Computed values

tetradymite-type Sb2SeTe2, +3% (0001) biaxial strain, out-of-plane dimension fixed; PBE+D3(BJ); avg. NN distance rNN 3.024 angstrom; shortest center-to-vertex distance in the Sb coordination polyhedron 3.021 angstrom; maximum distance from Sb to its first-shell neighbors 3.037 angstrom
WMo3Se8 in Pmm2, +3.6% shear deformation between [100] and [010]; PBE+D3(BJ); avg. NN distance rNN 2.525 angstrom; shortest center-to-vertex distance in the W coordination polyhedron 2.527 angstrom; maximum distance from W to its first-shell neighbors 2.534 angstrom
LaTeCl in P4/nmm, -3.6% uniaxial strain along [110], other dimensions held; DFT (r2SCAN); avg. NN distance rNN 3.089 angstrom; shortest center-to-vertex distance in the Cl coordination polyhedron 3.000 angstrom; maximum distance from Cl to its first-shell neighbors 3.223 angstrom
BaAl2SnO6 in I-42m, lattice fixed to that of SrAl2SnO6; DFT (r2SCAN); avg. NN distance rNN 1.984 angstrom; Ba-site bond length averaged over the 20 nearest neighbours 2.892 angstrom
In3AlAs4 in Amm2, lattice fixed to that of In3AlSb4; DFT (PBE); avg. NN distance rNN 2.767 angstrom; As-site bond length averaged over the 4 nearest neighbours 2.830 angstrom
GaAlAs2 in P3m1, -2.4% (0001) biaxial strain, out-of-plane dimension fixed; DFT (PBEsol); avg. NN distance rNN 2.417 angstrom; shortest center-to-vertex distance in the Ga coordination polyhedron 2.421 angstrom; maximum distance from Ga to its first-shell neighbors 2.444 angstrom
wurtzite CdSe in P63mc, +1.6% biaxial strain in the (0001) plane, other dimensions held; DFT (PBEsol); avg. NN distance rNN 2.665 angstrom; shortest center-to-vertex distance in the Se coordination polyhedron 2.665 angstrom; maximum distance from Se to its first-shell neighbors 2.666 angstrom
V2MoReSeS7, sheet; DFT (PBEsol); avg. NN distance rNN 2.346 angstrom; distance between the outermost atomic planes 3.287 angstrom; a-axis lattice constant 3.121 angstrom; unit-cell edge length b 10.81 angstrom; V-site bond length averaged over the 6 nearest neighbours 2.329 angstrom
Mo2SSe3 in P3m1, +2% (0001) biaxial strain, out-of-plane dimension fixed; r2SCAN+D3(BJ); avg. NN distance rNN 2.502 angstrom; shortest center-to-vertex distance in the S coordination polyhedron 2.434 angstrom; maximum distance from S to its first-shell neighbors 2.434 angstrom
ScCl3 in R-3, +4.5% biaxial strain in the (0001) plane, other dimensions held; PBE+D3(BJ); avg. NN distance rNN 2.516 angstrom; shortest center-to-vertex distance in the Sc coordination polyhedron 2.516 angstrom; maximum distance from Sc to its first-shell neighbors 2.518 angstrom
FeCoNi in Amm2, +3% (001) biaxial strain, out-of-plane dimension fixed; DFT (PBEsol); avg. NN distance rNN 2.480 angstrom; shortest center-to-vertex distance in the Ni coordination polyhedron 2.471 angstrom; maximum distance from Ni to its first-shell neighbors 2.539 angstrom
NiAl in P4/mmm, lattice fixed to that of TiAl; DFT (PBE); avg. NN distance rNN 2.825 angstrom; Ni-site bond length averaged over the 12 nearest neighbours 2.842 angstrom
Ge4SSeTe2, free-standing 2D crystal, biaxially strained in plane by +3%; rev-vdW-DF2; avg. NN distance rNN 2.595 angstrom; distance between the outermost atomic planes 8.705 angstrom; shortest center-to-vertex distance in the Ge coordination polyhedron 2.407 angstrom; maximum distance from Ge to its first-shell neighbors 2.774 angstrom
Sb4As3I3 in Cm, +4.5% uniaxial deformation along [001], cell otherwise fixed; PBE+D3(BJ); avg. NN distance rNN 2.870 angstrom; shortest center-to-vertex distance in the I coordination polyhedron 3.086 angstrom; maximum distance from I to its first-shell neighbors 3.819 angstrom
Fe2Co3Pt3 in P-4m2, on the lattice of Fe2Co3Ni3; DFT (PBEsol); avg. NN distance rNN 2.428 angstrom; Pt-site bond length averaged over the 12 nearest neighbours 2.483 angstrom
CaTiO3 in P4mm, lattice fixed to that of PbTiO3; DFT (PBEsol); avg. NN distance rNN 1.976 angstrom; Ca-site bond length averaged over the 8 nearest neighbours 2.602 angstrom
GaAl2As3 in P3m1, +1.6% uniaxial deformation along [1-100], cell otherwise fixed; DFT (PBEsol); avg. NN distance rNN 2.465 angstrom; shortest center-to-vertex distance in the As coordination polyhedron 2.462 angstrom; maximum distance from As to its first-shell neighbors 2.482 angstrom
Al4B4N4As3P in P-6m2, +4.5% biaxial strain in the (0001) plane, other dimensions held; PBE+D3(BJ); avg. NN distance rNN 1.932 angstrom; shortest center-to-vertex distance in the As coordination polyhedron 1.949 angstrom; maximum distance from As to its first-shell neighbors 1.975 angstrom
ScCo4Si in P-6m2, lattice fixed to that of YCo4Si; DFT (PBE); avg. NN distance rNN 2.456 angstrom; Sc-site bond length averaged over the 18 nearest neighbours 3.065 angstrom
Sb2SiO5 in Imm2, lattice fixed to that of Sb2CO5; PBE+D3(BJ); avg. NN distance rNN 1.842 angstrom; Si-site bond length averaged over the 3 nearest neighbours 1.542 angstrom
Pd4GeTi in P-6m2, lattice fixed to that of Pd4GeSn; DFT (PBEsol); avg. NN distance rNN 2.597 angstrom; Ti-site bond length averaged over the 11 nearest neighbours 2.770 angstrom
Cd2PbGeO6 in R3, on the lattice of Cd2SnGeO6; DFT (PBEsol); avg. NN distance rNN 1.964 angstrom; Pb-site bond length averaged over the 6 nearest neighbours 2.139 angstrom
Pb2ZrSnSe6 in Cm, +2.25% shear deformation between [100] and [010]; DFT (r2SCAN); avg. NN distance rNN 2.595 angstrom; shortest center-to-vertex distance in the Sn coordination polyhedron 2.479 angstrom; maximum distance from Sn to its first-shell neighbors 2.634 angstrom
MnFeNi2 in Imm2, +1% (100) biaxial strain, out-of-plane dimension fixed; DFT (PBEsol); avg. NN distance rNN 2.466 angstrom; shortest center-to-vertex distance in the Mn coordination polyhedron 2.453 angstrom; maximum distance from Mn to its first-shell neighbors 2.523 angstrom
ZrHf2SSe5 in P3m1, +1% uniaxial deformation along [0001], cell otherwise fixed; r2SCAN+rVV10; avg. NN distance rNN 2.649 angstrom; shortest center-to-vertex distance in the Se coordination polyhedron 2.668 angstrom; maximum distance from Se to its first-shell neighbors 2.683 angstrom
ZrTi2N3 in P-3m1, +1.5% uniaxial deformation along [0001], cell otherwise fixed; DFT (PBE); avg. NN distance rNN 2.178 angstrom; shortest center-to-vertex distance in the N coordination polyhedron 2.158 angstrom; maximum distance from N to its first-shell neighbors 2.272 angstrom
In2PSb in P4/mmm, on the lattice of In2AsSb; DFT (PBEsol); avg. NN distance rNN 2.922 angstrom; P-site bond length averaged over the 6 nearest neighbours 2.931 angstrom
InSbSeTe2, free-standing 2D crystal; DFT (PBE); avg. NN distance rNN 2.949 angstrom; distance between the outermost atomic planes 6.829 angstrom; a-axis lattice constant 4.226 angstrom; In-site bond length averaged over the 6 nearest neighbours 2.949 angstrom
BiSbSeTe2 in P1, +4.5% shear deformation between [100] and [001]; r2SCAN+D3(BJ); avg. NN distance rNN 2.918 angstrom; shortest center-to-vertex distance in the Te coordination polyhedron 2.922 angstrom; maximum distance from Te to its first-shell neighbors 3.187 angstrom
HfTiVN3 in P3m1, +1.6% (11-20) biaxial strain, out-of-plane dimension fixed; DFT (PBE) (remark: doubtful); avg. NN distance rNN 2.157 angstrom; shortest center-to-vertex distance in the V coordination polyhedron 2.121 angstrom; maximum distance from V to its first-shell neighbors 2.180 angstrom
InN, -2.25% (11-20) biaxial strain, out-of-plane dimension fixed; DFT (PBEsol); avg. NN distance rNN 2.125 angstrom; shortest center-to-vertex distance in the In coordination polyhedron 2.125 angstrom; maximum distance from In to its first-shell neighbors 2.133 angstrom
PtIrGeSi in P4mm, lattice fixed to that of PtNiGeSi; DFT (PBEsol); avg. NN distance rNN 2.388 angstrom; Ir-site bond length averaged over the 6 nearest neighbours 2.477 angstrom